DFT results

Calculations on a substitutional magnesium impurity at the tin site (next to 4 Si) in ordered Si<sub>0.5</sub>Ge<sub>0.25</sub>Sn<sub>0.25</sub> (P1) (1/8 substitution) with r2SCAN (remark: doubtful: it includes the strain energy of another functional's geometry) yield a ΔE<sub>sub</sub> of 1.04 eV.

With r²SCAN+SOC, we obtain for a neutral boron-on-platinum antisite defect (12-fold site) in Pt<sub>3</sub>LaB (Pm) (30-atom simulation cell) a D(E) averaged from about 0.4 eV below to about 0.4 eV above E<sub>F</sub> of 0.290 states/eV per atom.

Calculations on a neutral Mo vacancy (next to 5 Ge and 5 Si) in Mo3Ge4Si2 (C2/m) (27-atom cell, from the pure elements) with optB88-vdW (remark: doubtful: it includes the strain energy of another functional's geometry) yield a formation enthalpy of 2.45 eV.

Calculations on a substitutional germanium impurity at the carbon site (next to 4 Si) in TiTa<sub>2</sub>Si<sub>2</sub>C<sub>5</sub> (P3m1) (1/15 substitution) with TM yield a D(E) averaged from about 0.4 eV below to about 0.4 eV above E<sub>F</sub> of 0.308 states/eV per atom.

Calculations on Ag4Cd2SiGeS8 (Pm) with r2SCAN yield a cell volume per atom of 22.6 A^3/atom.

With mBEEF, we obtain for a substitutional antimony impurity at the cadmium site (site 1 of 2) in Zn<sub>3</sub>Hg<sub>3</sub>Cd<sub>2</sub>S<sub>8</sub> (P-4) (1/4 substitution) a calculated largest gap near E<sub>F</sub> of 0.989 eV and a calculated HOMO-LUMO gap of 0.000 eV.

Calculations on a neutral Se-on-Te antisite (site 1 of 2) in Ge6S3SeTe2 (P1) (24-atom cell, from the pure elements) with PBEsol yield a formation enthalpy of -0.38 eV.

With HSE06, we obtain for a (100) film of Fe<sub>4</sub>YGe<sub>2</sub> (ca. 7 Å thick, outermost germanium exchanged for lead) (remark: doubtful) a WF of 4.55 eV.

Calculations on a substitutional silicon impurity at the phosphorus site (site 2 of 2) in Al<sub>3</sub>NPAs (P1) (1/8 substitution) with r²SCAN+SOC (remark: doubtful: it includes the strain energy of another functional's geometry) yield a ΔE<sub>sub</sub> of 2.47 eV.

Calculations on neutral hydrogen in an interstitial position in Pd<sub>2</sub>LaMg<sub>10</sub> (P-1) (pure-element reservoirs, 26-atom supercell) with r²SCAN+SOC (remark: doubtful: it includes the strain energy of another functional's geometry) yield a formation enthalpy of -0.26 eV.

With PBEsol, we obtain for ZrNi2Si2 (I4/mmm) a calculated bandgap of 0.00 eV.

With vdW-DF, we obtain for the In<sub>3</sub>Au<sub>2</sub>(0001) surface (P6<sub>3</sub>/mmc) (thickness t = 19.9 Å) a WF of 3.66 eV.